Computed values

* TaW2 in Fmmm, (001) surface, 6.7 Å film: PBEsol surface energy 3.6 J/m²
* rhombohedral Al7Cu(11-20) surface in R-3m, 4.3 Å slab: PBE surface energy 1.0 J/m²
* MoFe2B4 in Immm, (001) surface, 6.3 Å film: PBE surface energy 2.4 J/m²
* orthorhombic CdSTe4Zn4(100) surface in Imm2, 6.5 Å slab: PET-MAD-S 1.6 (machine-learned potential) surface energy 0.4 J/m²
* hexagonal CrMo3N4(11-20) surface in P-6m2, 7.0 Å slab: PBEsol (remark: doubtful) surface energy 2.6 J/m²
* Ag2O3 in Fdd2, (010) surface, 12.8 Å film: PBE (remark: doubtful: it includes the strain energy of another functional's geometry) surface energy 1.0 J/m²
* HfZrN2 in C2/m, (010) surface, 8.1 Å film: PET-OMAD-S (machine-learned potential) surface energy 2.8 J/m²
* orthorhombic AgCl5Na4(100) surface in Immm, 4.0 Å slab: PBE+D3(BJ) (remark: doubtful: it includes the strain energy of another functional's geometry) surface energy 0.4 J/m²
* hexagonal N2NbTa(11-20) surface in P-6m2, 7.4 Å slab: LDA (remark: doubtful: it includes the strain energy of another functional's geometry) surface energy 3.3 J/m²
* trigonal AlN2W(11-20) surface in P3m1, 8.9 Å slab: SevenNet-0 (machine-learned potential) surface energy 1.0 J/m²
* alpha-Fe(110) surface, 8.0 Å slab: MEAM (force field) surface energy 2.3 J/m² [measured: Fe (Im-3m): mean surface energy = 2.1 J/m² (generally measured just below the melting point)]
* SiC in Pmma, (100) surface, 7.5 Å film: MACE-MPA-0 (machine-learned potential) surface energy 1.6 J/m² [measured: SiC (hexagonal, P63mc): mean surface energy = 3 J/m²]
* hexagonal AlSc2(10-10) surface in P6_3/mmc, 12.6 Å slab: LDA (remark: doubtful: it includes the strain energy of another functional's geometry) surface energy 1.7 J/m²
* monoclinic Cu2S3Sn(010) surface, 11.4 Å slab: PBE (remark: doubtful: it includes the strain energy of another functional's geometry) surface energy 0.5 J/m²
* MnP-type TeZr(001) surface, 7.0 Å slab: PET-OMAD-S (machine-learned potential) surface energy 0.8 J/m²
* tetragonal AlAs2Ga2N(100) surface in I-4m2, 5.6 Å slab: PET-MAD-S 1.6 (machine-learned potential) surface energy 0.8 J/m²
* rock-salt ScSb in Fm-3m, (001) surface, 14.7 Å film: PBE surface energy 0.5 J/m²
* Ni2In3 in P-3m1, (0001) surface, 5.4 Å film: PET-OMat-S (machine-learned potential) surface energy 0.9 J/m²
* pyrite-type P2Pt(001) surface in Pa-3, 8.6 Å slab: PBEsol surface energy 1.7 J/m²
* PdFe in R-3m, (11-20) surface, 8.1 Å film: PBE surface energy 1.6 J/m²
* orthorhombic Al2Ti(100) surface in Cmmm, 9.8 Å slab: PBEsol surface energy 1.9 J/m²
* tetragonal GeSbZr(100) surface in P4/nmm, 7.6 Å slab: PBE (remark: doubtful: it includes the strain energy of another functional's geometry) surface energy 1.3 J/m²
* orthorhombic As4Sr3(010) surface in Fdd2, 13.3 Å slab: PBE+D3(BJ) (remark: doubtful: it includes the strain energy of another functional's geometry) surface energy 0.7 J/m²
* rhombohedral BNbSiZr(11-20) surface in R3m, 6.8 Å slab: PBE surface energy 2.3 J/m²